DFT results

compound & system & method & remark & adsorption energy, defined as E(adsorbate/surface) − E(surface) − E(free adsorbate) [eV] \\
\hline
β-Si$_3$N$_4$(0001) surface bearing 6.0 OH and 6.0 NH per nm², with adsorbed SiH$_2$Cl$_2$ & coverage 0.67 per nm², intact & r2SCAN+rVV10 & not checked against measurements; the surface is metastable, as it has a lower form & -0.42 \\